{"compound": "W2NbMoGe2Si6", "space_group": "Pm", "method": "DFT (PBE)", "average DOS within approximately ±0.4 eV of the Fermi level [states/eV per atom]": 0.234}
{"compound": "AlCu", "space_group": "P-6m2", "system": "Li(Cu), substitution level 1/18", "method": "DFT (PBEsol)", "remark": "doubtful", "average DOS within approximately ±0.4 eV of the Fermi level [states/eV per atom]": 0.231}